With RPBE, we obtain for Ir(111) under 3% of biaxial tension a work function of 5.31 eV.